{"compound": "InGaZnO4 (amorphous, low density, 4.75 g/cm³)", "system": "O atom (bonded to 1 In and 2 Ga; 3.52 Å from the defect) at interstitial H (charge +1; as a hydroxyl; nearest metals Zn at 2.4 Å, Zn at 2.4 Å, Ga at 2.7 Å, In at 2.9 Å and Zn at 3.4 Å)", "method": "DFT-r2SCAN", "remark": "such values missed their lab check; a learned potential made the glass", "C_Q(¹⁷O) [MHz]": 5.60, "EFG tensor asymmetry": 0.70}